Crystal & Symmetry & Theory & Magnetic moment per atom [μB per atom] \\
\hline
Ac4TeSeS4 & P-3m1 & r²SCAN+rVV10 & 0.00 \\
triclinic VSbO$_{4}$ & P$\bar{1}$ & r²SCAN+D4 & 0.00 \\
orthorhombic SiS$_{2}$ & Ibam & HSE06 & 0.00 \\
trigonal Mg$_{2}$Li$_{4}$SiTe$_{2}$ & P$\bar{3}$m1 & r2SCAN & 0.00 \\
W2Ru5BeB2 & P4/mbm & r2SCAN & 0.00 \\
BaSiN2 & R3 & r2SCAN & 0.00 \\
cubic BiCa$_{3}$I$_{3}$ & Pm$\bar{3}$m & r²SCAN+rVV10 & 0.00 \\
rhombohedral Ti$_{3}$HfC$_{4}$ & R$\bar{3}$m & PBEsol & 0.00 \\
hexagonal VAs & P6$_{3}$/mmc & PBEsol & 0.00 \\
Pt2RhSi & Cmcm & r2SCAN & 0.00 \\
CdAl2S4 & P-3m1 & r²SCAN+rVV10 & 0.00 \\
Sr3As2O6 & R-3m & r2SCAN & 0.00 \\